HSE06 gives an O atom (bonded to 1 Si at 1.53 Å; 0.0 Å from the defect's centre; 5.4 Å into the amorphous SiO2 from the interface) at an O dangling bond (backed by one Si) (charge -1; 5.4 Å into the amorphous SiO2 from the interface) in a stack of SiO$_{2}$/Si(001) interface at a compressive biaxial strain of 1.5% (remark: one small model of the interface) a q$_{IAO}$(O) in the ground state of -1.06 e.

binary-encounter-Bethe (BEB) theory on G0W0 levels//ωB97X-D3(BJ) predicts that gaseous TeI2 (name: tellurium diiodide) (remark: not checked against measurements) has a k$_{iz}$ (Maxwellian, T$_{e}$ = 2 eV) of 1.3e-15 m³/s, a k$_{iz}$ (Maxwellian, T$_{e}$ = 3 eV) of 8.1e-15 m³/s, a k$_{iz}$ (Maxwellian, T$_{e}$ = 5 eV) of 4.1e-14 m³/s and a k$_{iz}$ (Maxwellian, T$_{e}$ = 10 eV) of 1.6e-13 m³/s.

rev-vdW-DF2//r²SCAN+rVV10 predicts that the etch reaction BaF2(s) + 2 HNMe2(g) → Ba(NMe2)2(g) + 2 HF(g) of bulk solid BaF$_{2}$ (Fm-3m) (remark: only r2SCAN+rVV10 has a lab check's verdict) has a ΔE$_{rxn}$ per atom removed (overall reaction) of 6.99 eV.

PBEsol on rescaled r²SCAN geometries gives sulfur in an interstitial position (S$_{\mathrm{i}}$) in orthorhombic dinickel silicide (Ni$_{2}$Si) (No. 62) (minimum-energy configuration, S uptake from S$_{2}$ gas) (remark: not checked against measurements; the small cell strains the interstitial, raising its energy) a heat of solution without zero-point correction of 3.39 eV and a dissolution energy with r2SCAN zero-point correction of 3.43 eV.

r²SCAN gives a Si dangling bond (backed by three Si) with added O near the interface of SiO2 on Si0.75Ge0.25(001) strained to Si (0.8 Å into the Si0.75Ge0.25 from interface 2) (remark: one site in one model; the site was built around H, so may be tight; a lower structure may be missing; the passivant also bonds to other atoms; not checked against measurements) an energy gain on capture of a free O atom (positive if bound) without change of the charge state -1 of 6.27 eV, a binding energy with respect to free atomic oxygen (positive if favorable) for a Fermi level at the Si$_{0.75}$Ge$_{0.25}$ valence band edge of 5.83 eV, a BE w.r.t. free O atom (positive = bound, midgap E$_{F}$ in Si$_{0.75}$Ge$_{0.25}$) of 6.12 eV and an energy released on binding a free O atom with the Fermi level at the bottom of the Si$_{0.75}$Ge$_{0.25}$ conduction band of 6.27 eV.

HSE06-D3(BJ)//r²SCAN+rVV10 predicts that the reaction O-SiH2(NHtBu)* + iPrOH → O-SiH2(OiPr)* + tBuNH2 (co-reactant's ligand exchange; following O-H* + SiH2(NHtBu)2 → O-SiH2(NHtBu)* + tBuNH2; the grafted Si is bonded to one O of the surface) on low-cristobalite SiO$_{2}$(101) carrying 4.9 single (Q³) SiOH groups per 100 Å² (simulation cell of area 1.63 nm²) (remark: r2SCAN+rVV10 missed its lab check on barriers; a higher saddle may lie on the way; the by-product is still bonded) has a reverse activation energy relative to the adsorbed products of 0.19 eV.

HISS predicts that Nb on Hf's site next to interstitial H in monoclinic HfO2 (P21/c) (net spin 1 μB at charge +1 and 0 μB at charge 0, in a metastable form at charge +1) (remark: a lower electronic state was found; the host also self-traps holes; such values missed their lab check) has an E$_{em}$^vert (h⁺ capture, initial q = 0) of 1.01 eV.

LAK on r²SCAN geometries gives an O atom (bonded to 1 In and 2 Zn at 1.92 to 2.11 Å) in amorphous InGaZnO_x (In/Ga/Zn molar ratio 5/1/6) (quenched structure 6, no defects) (remark: such values missed their lab check; a learned potential made the glass) a C_Q (e²qQ/h) of ¹⁷O of 4.09 MHz.

ωB97X-D3(BJ) gives the transition state of the gas-phase abstraction AlF3 + GeH3 → AlF2 + GeH3F (doublet path) an absolute value of the imaginary frequency of 88 cm^-1, a r(Al–Ge) for the extra bond linking the two reactants of 3.01 Å, a bond order (Mayer) of the additional Al···Ge bonding interaction between the reactants of 0.30, a sum of Hirshfeld atomic charges Σq over the fragment from reactant 1 of -0.33 e and a net spin population (α − β) on the first reactant moiety of 0.79.

r²SCAN gives an In atom (neighbours O at 2.07, 2.12, 2.12 and 2.19 Å; H at 1.77 Å; nearest metal Zn at 2.86 Å; 1.77 Å from the defect) at interstitial H (charge -1; as H on metal; nearest metals In at 1.8 Å, Zn at 2.4 Å, Zn at 2.5 Å, In at 2.8 Å and Zn at 3.0 Å) in amorphous InGaZnO_x (In/Ga/Zn molar ratio 2/1/3) (remark: such values missed their lab check, which had only other elements; a learned potential made the glass; usually not the lowest form at this charge) a ¹¹⁵In quadrupolar coupling constant C_Q of -369 MHz and an EFG asymmetry parameter η of 0.68.

r²SCAN gives Ag on Ga's site in zinc-blende GaP (F-43m) (in its lowest form at each charge) (remark: the spin is unsure; not checked against measurements) a relaxation volume ΔV$_{rel}$ of the 0 charge state of 4.2 Å3, a (dE_f/dε_∥)_min over orientations, (001) biaxial strain, tension positive, q = 0 of -60 meV/%, an upper bound over defect orientations of the formation energy change per unit tensile biaxial strain in the (001) plane, defect charge 0 of -10 meV/%, a strain derivative of the defect formation energy for uniaxial stress along [110] (tensile strain positive), charge state 0, minimum over defect orientations of -67 meV/% and a rate of change of the formation energy with uniaxial-stress tensile strain along [110], q = 0, highest value over orientations of 8 meV/%.

B2GP-PLYP-D3(BJ)//ωB97X-D3(BJ) gives the gas-phase dissociative ionization e⁻ + Zr(vinyl)(NMe2)3 → Zr(NMe2)3 + C2H3⁺ + 2 e⁻ (remark: not checked against measurements) a thermochemical onset at 0 K of 12.21 eV.